MgCuAu4Al2 (R-3m) | r2SCAN meta-GGA | reflectance (450 nm) 72 % | reflectance (550 nm) 67 % | reflectance (633 nm) 66 % | reflectance (650 nm) 66 %